First-principles data

crystal	space group	theory	remark	largest atomic moment [μB]	magnetisation [T]	size of the spin polarisation at Fermi level [%]	lead of parallel spins over the best other order [meV per magnetic atom]
PbTa2Se4	R3m	r²SCAN	the magnetic order is undecided	0.19	0.03	24	2